At the rev-vdW-DF2 level, the splitting of surface-bound SiH2Cl2 into surface-bound SiHCl2 and H on the Co/Si-terminated (100) face of CoSi already carrying 3.4 CH2CHCH2 adsorbates per square nanometer (in-plane cell area 1.17 nm²) (remark: the layer rearranges into a higher form than its reference, and a lower one may exist) shows a silicon-hydrogen distance in the activated complex (bond being broken) of 2.62 angstrom, a TS imaginary mode frequency with a frozen slab (absolute value) of 447 cm^-1, a Bader charge on the adsorbate in the transition state (net) of -0.46 e and a zero-point vibrational energy correction to the forward reaction barrier of -0.06 eV.
At the rev-vdW-DF2 level, SiH4* + F* → SiH3* + HF* over Rh(111) at an F precoverage of 11.9 per nm² (in-plane cell area 1.01 nm²) (remark: a lower path, on which other bonds change too, may exist) shows a silicon-hydrogen distance in the activated complex (bond being broken) of 1.93 angstrom, a H-F bond length in the transition state (forming bond) of 1.46 angstrom, a TS imaginary mode frequency with a frozen slab (absolute value) of 363 cm^-1, a Bader charge on the adsorbate in the transition state (net) of 0.12 e and a zero-point vibrational energy correction to the forward reaction barrier of -0.06 eV.
At the rev-vdW-DF2 level, the surface reaction SiH3N(CH3)2* → SiH2N(CH3)2* + H* over NiSi(111) (Ni/Si termination) at a Me-amd coverage of 1.9 per nm² (1.54 nm² cell, Me-amd: N,N'-dimethylacetamidinate) (remark: the layer rearranges into a higher form than its reference, and a lower one may exist; the search may have missed a lower arrangement of the layer) shows a silicon-hydrogen distance in the activated complex (bond being broken) of 2.53 angstrom, a TS imaginary mode frequency with a frozen slab (absolute value) of 418 cm^-1, a Bader charge on the adsorbate in the transition state (net) of -0.63 e and a zero-point vibrational energy correction to the forward reaction barrier of -0.06 eV.
According to rev-vdW-DF2, the reaction SiH3CH3* → SiH2CH3* + H* on Si-terminated C54-TiSi2(111) precovered with 3.9 (Cp) per nm² (1.82 nm² cell) (remark: the layer has a lower arrangement that the search missed) has a silicon-hydrogen distance in the activated complex (bond being broken) of 2.44 angstrom, a TS imaginary mode frequency with a frozen slab (absolute value) of 50 cm^-1, a Bader charge on the adsorbate in the transition state (net) of -0.48 e and a zero-point vibrational energy correction to the forward reaction barrier of -0.03 eV.
At the rev-vdW-DF2 level, SiH2Cl2* → SiHCl2* + H* on TaSi2(10-12), Si-terminated, 7.9 CH3O nm⁻² precoverage (in-plane cell area 1.53 nm²) (remark: the layer has a lower arrangement that the search missed; the surface itself rearranges; counts from the reactant's rearranged layer; the top may be too high, as its layer is in a higher form than the reactant's; the search may have missed a lower arrangement of the layer; may include a further rebuilding of the surface; the barrier may be too low, as DFT didn't follow the whole path) shows a silicon-hydrogen distance in the activated complex (bond being broken) of 2.13 angstrom, a TS imaginary mode frequency with a frozen slab (absolute value) of 342 cm^-1, a Bader charge on the adsorbate in the transition state (net) of -0.98 e and a zero-point vibrational energy correction to the forward reaction barrier of -0.09 eV.
At the rev-vdW-DF2 level, H transfer to the surface (SiHCl3* → SiCl3* + H*) on the Si-terminated (112) slab of tetragonal WSi2 with a preadsorbed Cl layer of 8.0 atoms nm⁻² (in-plane cell area 1.24 nm²) (remark: the surface itself rearranges; counts from the reactant's rearranged layer; the top may be too high, as its layer is in a higher form than the reactant's; may include a further rebuilding of the surface) shows a silicon-hydrogen distance in the activated complex (bond being broken) of 1.72 angstrom, a TS imaginary mode frequency with a frozen slab (absolute value) of 342 cm^-1, a Bader charge on the adsorbate in the transition state (net) of -0.20 e and a zero-point vibrational energy correction to the forward reaction barrier of -0.10 eV.
According to rev-vdW-DF2, Si2H6* scission to SiH3SiH2* + H* over Ni-terminated δ-phase Ni2Si (100) (lattice axes b < a < c) carrying 5.7 preadsorbed CO per nm² (in-plane cell area 1.05 nm²) has a silicon-hydrogen distance in the activated complex (bond being broken) of 2.15 angstrom, a TS imaginary mode frequency with a frozen slab (absolute value) of 450 cm^-1, a Bader charge on the adsorbate in the transition state (net) of 0.45 e and a zero-point vibrational energy correction to the forward reaction barrier of -0.06 eV.
At the rev-vdW-DF2 level, the reaction SiH2I2* → SiHI2* + H* on Si-terminated PtSi(011) (axes b < a < c) precovered with 10.1 F per nm² (1.58 nm² cell) (remark: the layer has a lower arrangement that the search missed; the surface itself rearranges; counts from the reactant's rearranged layer; the top may be too high, as its layer is in a higher form than the reactant's; may include a further rebuilding of the surface) shows a silicon-hydrogen distance in the activated complex (bond being broken) of 1.70 angstrom, a TS imaginary mode frequency with a frozen slab (absolute value) of 40 cm^-1, a Bader charge on the adsorbate in the transition state (net) of 0.39 e and a zero-point vibrational energy correction to the forward reaction barrier of -0.03 eV.